Within LDA, Mn3 Ni5 Pt2 (Pmmm) is found to have a computed energy band gap of 0.00 eV.